With GGA-PBEsol, we obtain for the (11-20) surface of GaAlPSb (P3m1) (6.1 Å film) a computed electronic band gap of 0.38 eV.

Calculations on a neutral vacancy on the Se sublattice (V_Se) (site 2 of 3) in ordered WS0.5Se1.5 (P3m1, No. 156) (24-atom cell, from the pure elements) with SevenNet-0+D3(BJ) (machine-learned potential) yield a ΔEf of 3.03 eV.

With GGA-PBE, we obtain for ordered LiAl0.25Ga0.75O2 (C2, No. 5) a computed electronic band gap of 3.45 eV.

With DFT-LDA, we obtain for ordered Ga0.6Al0.4As0.4Sb0.6 (Cm, No. 8) (remark: doubtful: the gap is so narrow that the bands may be inverted) an effective mass of electrons of 0.03 m₀.

With revTPSS, we obtain for a neutral vacancy on the Sn sublattice (V_Sn) (site 1 of 4) in Sn2SiGe3 (P3m1, No. 156) (36-atom cell) (remark: doubtful) a total magnetic moment per cell of 0.254 μ_B and a maximum site-projected spin moment of 0.027 μ_B.

With HSE, we obtain for the B2Te5(100) surface (I4/m, No. 87) (16.0 Å film) a computed Eg^dir of 1.301 eV.

Calculations on Ni2FeMn (Pmmm, No. 47) with GGA-PBE yield a mean atomic volume of 11.8 Å3/atom.

Calculations on the (110) surface of B2 NiAl (Pm-3m) (8.2 Å film) with GGA-PBE yield a γ_surf of 1.57 J/m2.

Calculations on the orthorhombic PdGe(010) surface (7.2 Å film) with r²SCAN yield a vacuum work function of 4.57 eV.

Calculations on a neutral W-on-Se antisite defect (W_Se) in 2H-WSe2 (P63/mmc, No. 194) (24-atom cell) with rev-vdW-DF2 yield an average displacement of first-nearest-neighbor atoms away from the defect site of -0.113 angstrom and a maximum change in position of a host atom of 0.113 angstrom.

Calculations on a neutral W vacancy in TaW2MoS8 (P-6m2) (36-atom cell, from the pure elements) with SevenNet-l3i5 (machine-learned potential) (remark: doubtful: it includes the strain energy of another functional's geometry) yield a ΔEf of 4.10 eV.

Calculations on a (100) surface slab of Ag3Mg (about 8 Å thick, with Zn for the outermost Mg) with DFT-LDA (remark: doubtful) yield an electronic DOS in a window of about ±0.2 eV centered on the Fermi energy of 0.343 states/eV per atom.

Calculations on the (100) surface of FeMoSi2 (P21) (9.3 Å film) with r²SCAN (remark: doubtful) yield a vacuum work function of 3.86 eV.

Calculations on the CoFe(110) surface (Pm-3m, No. 221) (9.9 Å film) with GGA-PBEsol yield a γ_surf of 2.61 J/m2.

With GGA-PBE, we obtain for B1 MnO (remark: not the ground state) a net magnetic moment μ of 2.38 Bohr magnetons per atom.

With GGA-PBE, we obtain for the ordered Sn0.5Ge0.5O2(010) surface (Cmmm, No. 65) (13.1 Å film) an electron affinity (EA) of 6.42 eV.